DFT results

sodium indate [R-3m], +1.6% (0001) biaxial strain
functional: GGA-PBEsol
remark: doubtful
hole mass (harmonic mean over directions): 1.720 m_e

Ge2SiN4 [Imma], shear strain of +5.4% between the [001] and [100] directions
functional: DFT-LDA
remark: doubtful
hole mass (harmonic mean over directions): 0.831 m_e

Pb2ZrSnO6 [Pmm2]
functional: GGA-PBE
hole mass (harmonic mean over directions): 0.696 m_e

GaAl6P7 [Cm]
functional: mBJ
hole mass (harmonic mean over directions): 0.399 m_e

InGaAsP [Cm]
functional: SCAN
hole mass (harmonic mean over directions): 0.113 m_e

Cu2MnTiS4 [I-42m]
functional: GGA-PBE
remark: not the ground state; doubtful
hole mass (harmonic mean over directions): 0.784 m_e

BaCaTi2O6 [P4/mmm]
functional: LAK
remark: doubtful
hole mass (harmonic mean over directions): 1.232 m_e

Ca4PSbO [I4mm]
functional: PBE+D3(BJ)
hole mass (harmonic mean over directions): 0.325 m_e

ordered Hf0.75Ti0.25O2 [C222]
functional: r2SCAN meta-GGA
remark: doubtful
hole mass (harmonic mean over directions): 2.862 m_e

ordered Hf0.5Zr0.5O2 [P-4m2], -1.6% (001) biaxial strain
functional: GGA-PBE
remark: doubtful
hole mass (harmonic mean over directions): 1.242 m_e

ordered In0.5Sc0.5N [R3m]
functional: GGA-PBE
hole mass (harmonic mean over directions): 0.931 m_e

ZnHfP2 [R3m]
functional: LAK
hole mass (harmonic mean over directions): 0.602 m_e

CuAlGeSe4 [I-4], -2% (100) biaxial strain
functional: GGA-PBEsol
hole mass (harmonic mean over directions): 0.261 m_e
energy relative to the unstrained cell: 4.158 meV/atom
mean in-plane stress, positive in tension: -1.472 GPa

Ga5AlAs6 [C222]
functional: GGA-PBE
hole mass (harmonic mean over directions): 0.071 m_e

LuScSi2O7 [C2], +2.4% (100) biaxial strain
functional: GGA-PBEsol
remark: doubtful
hole mass (harmonic mean over directions): 3.043 m_e

cubic LaAlO3 [Pm-3m]
functional: GGA-PBEsol
remark: doubtful
hole mass (harmonic mean over directions): 0.891 m_e

AlF3 [Pm-3m]
functional: DFT-LDA
remark: doubtful
hole mass (harmonic mean over directions): 2.149 m_e

CdZnMn4O8 [F222]
functional: LDA+U
remark: doubtful
hole mass (harmonic mean over directions): 1.730 m_e

LiBaTiNbO6 [F-43m]
functional: WC
remark: doubtful
hole mass (harmonic mean over directions): 1.429 m_e

Ba2TiSnO6 [Amm2], uniaxial ε_[100] = +2.4%, ε_⊥ = 0
functional: GLLB-SC
remark: doubtful
hole mass (harmonic mean over directions): 1.374 m_e

InLiTe [Pnma]
functional: DFT-LDA
hole mass (harmonic mean over directions): 0.327 m_e

In6Ga2Se5S3 [Pm], -2.4% biaxial strain in the (001) plane
functional: DFT-LDA
hole mass (harmonic mean over directions): 0.244 m_e
energy relative to the unstrained cell: 9.244 meV/atom
mean in-plane stress, positive in tension: -2.437 GPa

ordered Hf0.75Zr0.25O2 [P-4m2], -2% (001) biaxial strain
functional: GGA-PBE
remark: doubtful
hole mass (harmonic mean over directions): 1.188 m_e

TiSi2C3 [P3m1], -1.5% biaxial strain in the (0001) plane
functional: DFT-LDA
remark: doubtful
hole mass (harmonic mean over directions): 0.730 m_e